PaMn2Si2C (P4/mmm) was studied in r2SCAN meta-GGA, where its Pa 6d orbital occupancy per atom equals 3.3, its Pa 5f orbital occupancy per atom equals 1.7, its occupied Pa 5f band center relative to the Fermi level equals -1.42 eV, its Mn 3d orbital occupancy per atom equals 5.7, its occupied Mn 3d band center relative to the Fermi level equals -2.78 eV and its Si 3p orbital occupancy per atom equals 2.8. Within r2SCAN meta-GGA, La8CoNi2Ir (P2/m) is found to have a Vzz(Co) of -5.90 ×10²¹ V/m², an EFG asymmetry parameter η at the Co site of 0.80, an unsigned quadrupole coupling constant (QCC) of Co of 59.9 MHz, a maximum cobalt nuclear quadrupole resonance (NQR) frequency of 12.0 MHz, a Vzz(Ni) of -7.99 ×10²¹ V/m² and an EFG asymmetry parameter η at the Ni site of 0.60. Within r2SCAN meta-GGA, MgCuAu14 (P4/mmm) is found to have a real part ε1 of the complex permittivity for 633 nm light of -11 and an ε2 at 633 nm of 3.6. Cs3NaU3S8 (R-3m) was studied in r2SCAN+rVV10 shifted to the HSE06 gap, where its calculated blueshift of the absorption onset from the bandgap equals 0.02 eV, its photon energy hν at the 10 per micron onset of direct absorption equals 2.45 eV, its optical absorption coefficient for vertical transitions at a wavelength of 589 nm equals 0.00 per μm and its maximum theoretical PV efficiency for a 0.5-micrometer-thick absorber (direct absorption only) equals 14.6 %. Within r2SCAN meta-GGA, Zr2AuAl (P4/mmm) (remark: metallic, and in good metals electrons carry most of the heat) is found to have a B/G of 2.86, a longitudinal acoustic velocity of 4.53 km/s, a transverse acoustic velocity of 2.21 km/s, an average speed of sound of 2.48 km/s, a Debye temperature (ΘD) of 276 K and a κL,min of 0.69 W m⁻¹ K⁻¹. Within r2SCAN meta-GGA, Na2Sc2Sb2O (I4/mmm) is found to have a density of states at the Fermi energy of 0.046 per eV per atom. Cs2NaMn(CN)6 (P2_1/c) was studied in HSE06 hybrid DFT, where its calculated band-gap energy equals 2.58 eV. Ag3FeF7 (Cm) was studied in r2SCAN+U, where its density of states effective mass for electrons equals 3.3 m0, its NC (300 K) equals 1.5e+20 per cm³, its energy distance to the next-lowest conduction band with the same spin orientation equals 2.39 eV, its absolute energy difference between the majority- and minority-spin conduction band edges equals 1.95 eV, its valence-band hole effective mass equals 8.2 m0 and its hole DOS effective mass equals 6.6 m0.